First-principles data

Crystal, System, Theory, Remark, Energy above the bulk P42/mnm rutile phase [meV per cation]
a free-standing (100) film of 2 cation layers cut from brookite (Pbca) TiO2, "indexed on a 9.2 × 5.4 × 5.1 Å cell, bare", one-shot HSE06 on r2SCAN+rVV10 orbitals and geometries, "not checked against measurements; the film left that phase as it relaxed, and what it became depends on the search; these methods wrongly put other TiO2 phases below rutile", 517.0